First-principles data

Compound; Symmetry; System; Method; Calculated smallest direct gap [eV]
Zr₂SSeTe₂; #6; sheet, 1L nanosheet; HSE06+D3(BJ); 0.420